| crystal | symmetry | case | functional | remark | result |
|---|---|---|---|---|---|
| cubic yttrium(III) oxide | - | defect pair of substitutional fluorine on the oxygen site and substitutional nitrogen on the oxygen site ($\mathrm{F_{O}}$–$\mathrm{N_{O}}$), charge -1, spin 1/2, about C1 symmetry, nucleus: O with 4 Y at 2.21 to 2.29 Å, 2.25 Å from the atom with the most spin | PBEsol on HSE06 geometries | this charge is never the stable one | ¹⁷O isotropic hyperfine coupling constant -12.4 MHz; anisotropic ¹⁷O hyperfine coupling constant b (A∥ = a + 2b) -3.02 MHz; net spin within the atom's Voronoi cell 0.060 electrons |
| magnesia | - | defect pair of substitutional nitrogen on the oxygen site and substitutional nitrogen on the oxygen site ($\mathrm{N_{O}}$–$\mathrm{N_{O}}$), charge +1, spin 1/2, about D2h symmetry, nucleus: O with 6 Mg at 2.05 to 2.19 Å, 2.78 Å from the atom with the most spin, mean of 4 alike | DD-PBE0 on HSE06 geometries | this charge is never the stable one | ¹⁷O isotropic hyperfine coupling constant 3.61 MHz; anisotropic ¹⁷O hyperfine coupling constant b (A∥ = a + 2b) -1.61 MHz; net spin within the atom's Voronoi cell 0.007 electrons |
| monoclinic zirconium oxide | P2$_1$/c, No. 14 | defect pair of substitutional lanthanum on the zirconium site and substitutional scandium on the zirconium site ($\mathrm{La_{Zr}}$–$\mathrm{Sc_{Zr}}$), charge -1, spin 1/2, about C1 symmetry, nucleus: O with 1 Sc at 2.04 Å, 1 Zr at 2.09 Å, 1 O at 2.12 Å and 1 La at 2.37 Å, with the most spin | PBEsol on HSE06 geometries | this charge is never the stable one | ¹⁷O isotropic hyperfine coupling constant -40.5 MHz; anisotropic ¹⁷O hyperfine coupling constant b (A∥ = a + 2b) -67.6 MHz; nuclear quadrupole coupling constant of ¹⁷O -6.69 MHz; net spin within the atom's Voronoi cell 0.430 electrons |
| β-gallia | - | defect pair of substitutional chlorine on the oxygen site and substitutional iron on the gallium site ($\mathrm{Cl_{O}}$–$\mathrm{Fe_{Ga}}$), charge +1, spin 5/2, on the O site with 3 Ga at a mean 1.91 Å and the Ga site with 6 O at a mean 2.00 Å, about C1 symmetry, nucleus: O with 3 Ga at 1.88 to 2.04 Å and 1 Fe at 2.13 Å, 2.13 Å from the atom with the most spin | PBEsol on HSE06 geometries | - | ¹⁷O isotropic hyperfine coupling constant -9.96 MHz; anisotropic ¹⁷O hyperfine coupling constant b (A∥ = a + 2b) -2.51 MHz; nuclear quadrupole coupling constant of ¹⁷O -2.11 MHz; net spin within the atom's Voronoi cell 0.090 electrons |
| m-hafnium dioxide | - | defect pair of substitutional tin on the hafnium site and interstitial nitrogen ($\mathrm{Sn_{Hf}}$–$\mathrm{N_{i}}$), charge 0, spin 1/2, about C1 symmetry, nucleus: O with 1 N at 1.32 Å and 2 Hf at 2.15 to 2.48 Å, part of the defect, 1.32 Å from the atom with the most spin | DD-PBE0 on HSE06 geometries | - | ¹⁷O isotropic hyperfine coupling constant -33.4 MHz; anisotropic ¹⁷O hyperfine coupling constant b (A∥ = a + 2b) -64.5 MHz; nuclear quadrupole coupling constant of ¹⁷O -9.87 MHz; net spin within the atom's Voronoi cell 0.361 electrons |
| antiferrodistortive strontium titanium oxide | - | substitutional manganese on the titanium site ($\mathrm{Mn_{Ti}}$), charge -1, spin 2, about C1 symmetry, nucleus: O with 1 Ti at 1.88 Å, 1 Mn at 1.98 Å and 4 Sr at 2.67 to 2.83 Å, 1.98 Å from the atom with the most spin | DD-PBE0 on HSE06 geometries | some of the distortion may be the host's own | ¹⁷O isotropic hyperfine coupling constant -2.78 MHz; anisotropic ¹⁷O hyperfine coupling constant b (A∥ = a + 2b) 0.48 MHz; nuclear quadrupole coupling constant of ¹⁷O -2.27 MHz; net spin within the atom's Voronoi cell 0.023 electrons |
| alpha-quartz silicon dioxide | P3$_2$21, No. 154 | defect pair of substitutional tin on the silicon site and substitutional tin on the silicon site ($\mathrm{Sn_{Si}}$–$\mathrm{Sn_{Si}}$), charge -1, spin 1/2, about C1 symmetry, nucleus: O with 1 Si at 1.60 Å and 1 Sn at 1.97 Å, 3.86 Å from the atom with the most spin | DD-PBE0 on HSE06 geometries | a lower, rearranged state exists | ¹⁷O isotropic hyperfine coupling constant -78.3 MHz; anisotropic ¹⁷O hyperfine coupling constant b (A∥ = a + 2b) -14.6 MHz; nuclear quadrupole coupling constant of ¹⁷O -4.85 MHz; net spin within the atom's Voronoi cell 0.094 electrons |
| hafnon (hafnium orthosilicate) | - | defect pair of substitutional fluorine on the oxygen site and substitutional nitrogen on the oxygen site ($\mathrm{F_{O}}$–$\mathrm{N_{O}}$), charge +1, spin 1/2, about Cs symmetry, nucleus: O with 1 Si at 1.62 Å and 2 Hf at 2.12 to 2.27 Å, 2.85 Å from the atom with the most spin, mean of 2 alike | PBEsol on HSE06 geometries | - | ¹⁷O isotropic hyperfine coupling constant -1.17 MHz; anisotropic ¹⁷O hyperfine coupling constant b (A∥ = a + 2b) -3.26 MHz; nuclear quadrupole coupling constant of ¹⁷O -2.51 MHz; net spin within the atom's Voronoi cell 0.018 electrons |
| alpha-quartz germanium oxide | P3$_1$21, No. 152 | defect pair of substitutional hafnium on the germanium site and an oxygen vacancy ($\mathrm{Hf_{Ge}}$–$\mathrm{V_{O}}$), charge +1, spin 1/2, about C1 symmetry, nucleus: O with 2 Ge at 1.74 to 1.77 Å, 1.77 Å from the atom with the most spin | DFT-HSE06 | this charge is never the stable one | ¹⁷O isotropic hyperfine coupling constant -83.4 MHz; anisotropic ¹⁷O hyperfine coupling constant b (A∥ = a + 2b) -12.0 MHz; nuclear quadrupole coupling constant of ¹⁷O -7.80 MHz; EFG asymmetry parameter η 0.46; net spin within the atom's Voronoi cell 0.075 electrons; s-projected spin magnetization within the atom's PAW sphere 0.010 electrons |
| ZrSiO4 | I41/amd | vacancy of O next to a vacancy of Si, charge -3, spin 1/2, about Cs symmetry, nucleus: O with 1 Si at 1.63 Å and 2 Zr at 2.16 to 2.23 Å, 2.23 Å from the atom with the most spin | r2SCAN on HSE06 geometries | in a test radical the isotropic part was over 25% off the all-electron value | ¹⁷O isotropic hyperfine coupling constant -6.51 MHz; anisotropic ¹⁷O hyperfine coupling constant b (A∥ = a + 2b) -0.36 MHz |
| hexagonal La2O3 | P-3m1 | N on O's site next to a vacancy of La, charge -3, spin 1/2, on the O site with 6 La at a mean 2.73 Å, about C1 symmetry, nucleus: O with 4 La at 2.36 to 2.44 Å, 4.72 Å from the atom with the most spin | DD-PBE0 on HSE06 geometries | - | ¹⁷O isotropic hyperfine coupling constant -9.52 MHz; anisotropic ¹⁷O hyperfine coupling constant b (A∥ = a + 2b) -3.37 MHz; nuclear quadrupole coupling constant of ¹⁷O -0.36 MHz; net spin within the atom's Voronoi cell 0.020 electrons |
| alpha-aluminium oxide | R$\bar{3}$c, No. 167 | substitutional gold on the aluminum site ($\mathrm{Au_{Al}}$), charge +1, spin 1/2, about C1 symmetry, nucleus: O with 3 Al at 1.86 to 2.00 Å and 1 Au at 1.97 Å, 1.97 Å from the atom with the most spin | r2SCAN on HSE06 geometries | in a test radical the isotropic part was over 25% off the all-electron value | ¹⁷O isotropic hyperfine coupling constant -12.5 MHz; anisotropic ¹⁷O hyperfine coupling constant b (A∥ = a + 2b) -4.90 MHz |
| ordered Hf$_{0.5}$Zr$_{0.5}$O$_2$ | Pc, No. 7 | substitutional antimony on the hafnium site ($\mathrm{Sb_{Hf}}$), polar orthorhombic phase, Hf and Zr in alternate (001) planes, charge 0, spin 1/2, about C1 symmetry, nucleus: O with 1 Hf at 2.06 Å, 1 Sb at 2.08 Å and 1 Zr at 2.19 Å, 2.08 Å from the atom with the most spin | DFT-HSE06 | this charge is never the stable one | ¹⁷O isotropic hyperfine coupling constant -38.7 MHz; anisotropic ¹⁷O hyperfine coupling constant b (A∥ = a + 2b) -11.1 MHz; nuclear quadrupole coupling constant of ¹⁷O -3.70 MHz; EFG asymmetry parameter η 0.88; net spin within the atom's Voronoi cell 0.067 electrons; s-projected spin magnetization within the atom's PAW sphere 0.005 electrons |
| indium gallium zinc oxide | P2/m, No. 10 | substitutional rhenium on the gallium site ($\mathrm{Re_{Ga}}$), Ga and Zn ordered in rows, charge +2, spin 1, about Cs symmetry, nucleus: O with 1 Re at 1.86 Å, 1 Ga at 1.99 Å and 1 Zn at 2.11 Å, 1.86 Å from the atom with the most spin, mean of 2 alike | DFT-HSE06 | - | ¹⁷O isotropic hyperfine coupling constant -4.00 MHz; anisotropic ¹⁷O hyperfine coupling constant b (A∥ = a + 2b) -9.37 MHz; nuclear quadrupole coupling constant of ¹⁷O 6.25 MHz; EFG asymmetry parameter η 0.36; net spin within the atom's Voronoi cell 0.105 electrons; s-projected spin magnetization within the atom's PAW sphere 0.001 electrons |